DFT results

| crystal | case | method | remark | E(B_i) − E(most stable B state there) [eV] |
|---|---|---|---|---|
| B diffusion along the coincidence interface of Mo(110) with Si-terminated 3C-SiC(111) | commensurate 6:5 interface supercell, rotated 19.5°, SiC strained 2.3%/0.2% | GGA-PBEsol | the same calculation in r2SCAN missed its lab check; an idealized interface; some host atoms leave their sites in the lowest form | 0.00 |